1. NpFe in Fd-3m: DFT (r2SCAN) formation energy per atom 0.03 eV/atom
2. Mn3ZnCN in P-3m1, No. 164: DFT (r2SCAN) largest sphere-integrated spin magnetisation 3.14 Bohr magnetons
3. bismuth americium ruthenium oxide (Bi3AmRu4O14) in R-3m, No. 166: DFT (r2SCAN) V/N 12.5 Å³/atom
4. intermetallic CoRhIr2 in Cm, No. 8: DFT (r2SCAN) cobalt 3d occupation number per atom 7.6, occupied Co 3d band center relative to the Fermi level -2.63 eV, rhodium 4d occupation number per atom 8.2, occupied Rh 4d band center relative to the Fermi level -3.31 eV, iridium 5d occupation number per atom 7.9, occupied Ir 5d band center relative to the Fermi level -3.77 eV
5. potassium lead chloride (K2PbCl4) in Pbam, No. 55: hybrid DFT (HSE06) computed band gap 4.25 eV
6. intermetallic RuAl14 in P42/mnm, No. 136: DFT (r2SCAN) density of states at the Fermi energy 0.40 per eV per atom
7. intermetallic MoRh2Pt4 in C2/m, No. 12: DFT (r2SCAN) CIE 1976 lightness 89, CIE 1976 a* coordinate 0.00, CIELAB b* 1, C*ab 1
8. rubidium sodium scandium antimonide (Rb2NaScSb2) in Ibam, No. 72: r2SCAN+rVV10 elastic tensor component C11 39.8 GPa, elastic tensor component C12 14.9 GPa, elastic tensor component C13 7.5 GPa, elastic tensor component C22 33.9 GPa, elastic tensor component C23 14.7 GPa, elastic tensor component C33 47.1 GPa
9. intermetallic LaIn4 in Imma, No. 74: DFT (r2SCAN) nearest-neighbour In–In distance 2.95 Å, dNN(La–In) 3.37 Å
10. indium tin telluride (In2SnTe2) in C2/m, No. 12: r2SCAN+rVV10 density of states at the Fermi energy 0.019 per eV per atom
11. ordered AgIn0.5Ga0.5O2 in P-3m1, No. 164: r2SCAN with spin–orbit coupling r2SCAN gap with SOC 0.84 eV
12. Y2H2S in P-3m1, No. 164: DFT (r2SCAN) formation energy per atom -1.44 eV/atom
13. lanthanum scandium bismuth antimonide (La2Sc2BiSb) in I4mm, No. 107: r2SCAN+rVV10 V/N 29.3 Å³/atom
14. rubidium copper chloride (Rb2CuCl7) in I4/mmm, No. 139: r2SCAN+rVV10 conduction-band effective mass 0.54 m_0
15. C7H16N8O4S2 in C2: r2SCAN+rVV10 shifted to the HSE06 gap long-wavelength refractive index 1.75, ε∞ 3.08, refractive index n (λ = 589 nm) 1.79, static electronic birefringence 0.211, birefringence value (Δn) at λ = 589 nm 0.234, constringence 26
16. copper manganese tin telluride (CuMnSn2Te5) in Cmc21, No. 36, 119Sn Mössbauer resonance: r2SCAN+rVV10 mean IS (vs. CaSnO3 or SnO2) 3.14 mm/s